Simulation summary

KCaBr3 (space group Cmcm) / r²SCAN+rVV10 / calculated VBM–CBM gap: 5.0 eV
Np6PuO12 (space group R-3) / r2SCAN meta-GGA / magnetic moment per atom: 1.4 μB per atom
BaAg6Zn2 (space group P4/mmm) / r2SCAN meta-GGA / formation enthalpy: -0.1 eV per atom
ErSnGe (space group Cmcm) / r2SCAN meta-GGA / (ρλ)_max (worst transport axis): 25.9 ×10⁻¹⁶ Ω m²
TaCoRhCu (space group Pmmm) / r2SCAN meta-GGA / 400–700 nm absorption cross section per volume of a sphere in water in the small-particle limit: 7.3 μm²/μm³ / 700–1350 nm absorption cross section per volume of a sphere in water in the small-particle limit: 2.2 μm²/μm³
HfZr2Rh (space group P4/mmm) / r2SCAN meta-GGA / unscreened intraband plasma energy: 4.15 eV / lowest unscreened intraband plasma energy over electric-field directions: 3.78 eV / energy of the lowest-lying plasmon: 12.94 eV / plasmonic quality factor −ε1/ε2 at 633 nm: 0.13 / absorptance averaged over the solar spectrum in the opaque limit: 38 % / fraction of daylight transmitted by a 10-nm-thick film: 20 %
AgZn (space group I41/amd) / r2SCAN meta-GGA / calculated VBM–CBM gap: 0.0 eV [observed: AgZn (phase not stated): band gap 0 eV (metallic, no gap)]
Sr2Zn3In (space group Cm) / r2SCAN meta-GGA / imaginary part of the dielectric constant due to interband transitions at 3 eV: 8.7 / imaginary part of the dielectric constant due to interband transitions at 5 eV: 3.6
NaIn4I5 (space group I4/m) / r²SCAN with spin–orbit coupling / energy separation of the spin-split valence bands: 0.00 meV / spin-splitting coefficient αVB: 0.00 eV Å / conduction band spin-splitting energy: 0.00 meV / conduction band spin splitting parameter αc: 0.00 eV Å
C13H9N5O2 (space group P-1) / r²SCAN+rVV10 / effective hole mass along a direction tilted 17° from the normal to the a–b plane: 1.6 m0 / hole effective mass at 8° from the b axis: 10 m0 / m* of holes at 13° from the normal to (100): 21 m0
MgSnSb (space group P21/m), 119Sn Mössbauer spectrum / r²SCAN+rVV10 / tin isomer shift referenced to SnO2 or CaSnO3: 2.38 mm/s / quadrupole splitting (QS) at the Sn site: 0.18 mm/s / electric field gradient (EFG) Vzz at tin nuclei: -2.05 ×10²¹ V/m² / EFG asymmetry parameter η at the Sn site: 0.52
LaPd9Au3 (space group C2/m) / r2SCAN meta-GGA / La 5d projected DOS at the Fermi level (states/eV per La atom): 0.27 / La 4f projected DOS at the Fermi level (states/eV per La atom): 0.015 / Pd 4d projected DOS at the Fermi level (states/eV per Pd atom): 0.91 / Au 5d projected DOS at the Fermi level (states/eV per Au atom): 0.32
Ag3GeSe2S2 (space group C2) / r2SCAN meta-GGA / unscreened intraband plasma energy: 2.26 eV / lowest unscreened intraband plasma energy over electric-field directions: 2.15 eV / energy of the lowest-lying plasmon: 14.89 eV / absorptance averaged over the solar spectrum in the opaque limit: 74 % / fraction of daylight transmitted by a 10-nm-thick film: 73 % / width of the energy range where the principal components of Re ε differ in sign: 0.00 eV
Rb4PuF10 (space group C2/m) / r²SCAN+U / mean Bader basin volume V_Bader of Rb: 25.5 Å^3 / mean Bader basin volume V_Bader of Pu: 13.9 Å^3 / mean Bader basin volume V_Bader of F: 15.9 Å^3
C28H22Ag2Cl2O8 (space group P-1) / r²SCAN+rVV10 shifted to the HSE06 gap / n (λ = 589 nm, E at 44° to c): 1.81 / RI at 589 nm (vibration direction 41° from a): 2.00 / refractive index for 589 nm light polarised at an angle of 39° to the b-axis: 2.62
Dy2Te4SO14 (space group P-1) / r2SCAN meta-GGA / bulk elastic modulus: 54 GPa
CaCu3Ir4O12 (space group Im-3) / r2SCAN meta-GGA / R at λ = 450 nm: 30 % / R at λ = 550 nm: 24 % / R at λ = 633 nm: 24 % / R at λ = 650 nm: 23 %
NaPu5Br12 (space group C2/m) / HSE06 hybrid DFT / calculated VBM–CBM gap: 0.0 eV
Y6CO5 (space group C2/m) / r2SCAN meta-GGA / ε1 at 633 nm: -6.9 / ε″(633 nm): 1.3
ThCmO4 (space group I41/amd) / r²SCAN shifted to the HSE06 gap / calculated excess of the optical onset over the energy gap: 0.18 eV / direct absorption edge (α = 10 μm⁻¹): 2.93 eV / absorption coefficient at 589 nm from direct transitions: 7.4 per μm / ideal solar cell efficiency for a 0.5 μm thick absorber with direct absorption only: 27.5 %
Sr2GaTiO6 (space group Fm-3m) / r2SCAN meta-GGA / average spin moment per O atom including induced moments: 0.16 μ_B
Y2IrAl4Ge2 (space group I4/mmm) / r2SCAN meta-GGA / formation enthalpy: -0.9 eV per atom
Y3InO6 (space group R-3) / r2SCAN meta-GGA / shear modulus G: 61.6 GPa / Young's modulus E: 163 GPa / ν: 0.32 / density: 5.48 g cm⁻³ / K: 152 GPa / A^U: 0.25
ScMg2Au4Zn (space group R-3m) / r2SCAN meta-GGA / average volume per atom: 18 A^3/atom
NH4HCO2 (space group Pc) / HSE06 hybrid DFT / calculated VBM–CBM gap: 6.4 eV
BiNiSbO6 (space group P42nm) / r²SCAN+U / average net Bader charge per Bi atom: 2.66 e / average net Bader charge per Ni atom: 1.41 e / average net Bader charge per Sb atom: 3.08 e / average net Bader charge per O atom: -1.19 e
C13H24N2O (space group P2/c) / r²SCAN with spin–orbit coupling / r2SCAN-calculated gap including spin-orbit effects: 5.22 eV
Y3Au5Al6 (space group Pmmn) / r2SCAN meta-GGA / formation enthalpy: -0.8 eV per atom
Ag2HgRuF8 (space group P2/m) / r2SCAN meta-GGA / calculated VBM–CBM gap: 0.7 eV
VNiPt (space group Pmmm) / r2SCAN meta-GGA (remark: metallic, and in good metals electrons carry most of the heat) / Pugh's ratio B/G: 2.33 / speed of longitudinal sound waves: 5.34 km/s / transverse sound velocity: 2.79 km/s / average sound speed v_avg: 3.12 km/s / Debye temperature (ΘD): 397 K / minimum lattice thermal conductivity κ_min: 1.1 W m-1 K-1
Sr3Ag2Ga7 (space group R-3m) / r2SCAN meta-GGA / density of electronic states at εF: 0.36 per eV per atom
MoRh2Cu (space group I4/mmm) / r2SCAN meta-GGA / R at λ = 450 nm: 64 % / R at λ = 550 nm: 60 % / R at λ = 633 nm: 60 % / R at λ = 650 nm: 60 %